Formula  Symmetry  System  expt.  Method  Remark  Result
rutile SnO2  P42/mnm  +3% uniaxial strain along [001]  unstrained SnO2 (P42/mnm): band gap 3.54 eV  PBE0@PBE  -  calculated smallest direct gap 3.261 eV
Mo3N2  R3m, no. 160  -  -  PET-OMat-S (machine-learned potential)  -  volume 11 Å³ per atom
Nb2CSi  Pmmn, no. 59  -  -  GGA-PBEsol  -  density of states within about 0.2 eV of the Fermi level 0.592 states/eV per atom
Cu2CdSnO4  P-3m1, no. 164  -1% [1-100] uniaxial strain  -  GGA-PBEsol  -  lattice constant a 3.388 Å; lattice constant c 11.52 Å; density 6.083 g/cm³; mean distance to the nearest neighbour 1.898 Å; shortest distance from Sn to its first shell of neighbours 2.205 Å; longest distance from Sn to its first shell of neighbours 2.215 Å
RuCo4Si10  Immm, no. 71  (001) biaxial strain, ε∥ = +1.5%, ε⊥ = 0  -  LDA  -  density of states within about 0.4 eV of the Fermi level 0.452 states/eV per atom
Tl2MoO6  P-31m  -  -  GGA-PBEsol  -  density 8.678 g/cm³; mean distance to the nearest neighbour 1.998 Å; lattice constant a 5.433 Å; lattice constant c 4.496 Å; mean distance from the Tl site to its 6 nearest neighbours 2.261 Å
In3Ga4Sb2As5  R3m  -  -  r²SCAN  -  formation energy -0.3 eV per atom
YGaN2  Pmc21  -  -  GGA-PBEsol  without LO-TO splitting  highest zone-center phonon frequency 668 cm⁻¹